Simulation summary

DFT-HSE06 run on Si (silicon), nearest-neighbor C_{i}–Ga_{Si} pair, charge 0, spin 1/2, about C2v symmetry, nucleus: Si with 1 C at 1.82 Å and 3 Si at 2.33 to 2.46 Å, 1.82 Å from the atom with the most spin, mean of 2 alike (remark: the isotropic part lacks core polarization) finished: ²⁹Si a_iso = 33.2 MHz, ²⁹Si anisotropic hyperfine parameter b (with A∥ = a + 2b) = -0.65 MHz
PBEsol on HSE06 geometries run on beta-silicon nitride, P_{N} center, charge +1, spin 1/2, on the N site with 3 Si at a mean 1.73 Å, about C3h symmetry, nucleus: Si with 4 N at 1.72 to 1.74 Å, 3.97 Å from the atom with the most spin, mean of 6 alike (remark: this charge is never the stable one; the isotropic part lacks core polarization) finished: ²⁹Si a_iso = -0.56 MHz, ²⁹Si anisotropic hyperfine parameter b (with A∥ = a + 2b) = -0.20 MHz